DFT results

V$_{6}$AuAs (#200); DFT (r2SCAN); density of states at the Fermi energy including spin-orbit interaction 0.52 per eV per atom
TaWB (#63); DFT (r2SCAN); density of states at the Fermi energy including spin-orbit interaction 0.23 per eV per atom; cohesion energy calculated with SO coupling 7.69 eV/atom
Ta$_{4}$Ru$_{5}$Zn (#123); DFT (r2SCAN); density of states at the Fermi energy including spin-orbit interaction 0.62 per eV per atom; cohesion energy calculated with SO coupling 6.62 eV/atom
Mg$_{4}$AuGe (#123); DFT (r2SCAN); density of states at the Fermi energy including spin-orbit interaction 0.32 per eV per atom
Sc6Pb5 (Ibam); DFT (r2SCAN); density of states at the Fermi energy including spin-orbit interaction 0.61 per eV per atom
Sc$_{2}$Ti$_{2}$Sn$_{2}$O (#139); DFT (r2SCAN); density of states at the Fermi energy including spin-orbit interaction 0.55 per eV per atom
Pt$_{2}$AgZn (#123); DFT (r2SCAN); density of states at the Fermi energy including spin-orbit interaction 0.31 per eV per atom
Ag$_{8}$Sn$_{3}$ (#12); DFT (r2SCAN); density of states at the Fermi energy including spin-orbit interaction 0.32 per eV per atom
Sr$_{2}$MnRh$_{3}$Sn$_{4}$ (#115); DFT (r2SCAN); density of states at the Fermi energy including spin-orbit interaction 0.66 per eV per atom
V$_{4}$W$_{4}$Cr (#139); DFT (r2SCAN); density of states at the Fermi energy including spin-orbit interaction 0.79 per eV per atom; cohesion energy calculated with SO coupling 5.84 eV/atom
Sr$_{2}$Ir$_{5}$Ga$_{4}$ (#69); DFT (r2SCAN); density of states at the Fermi energy including spin-orbit interaction 0.60 per eV per atom
Ti$_{6}$AgBi (#38); DFT (r2SCAN); density of states at the Fermi energy including spin-orbit interaction 0.72 per eV per atom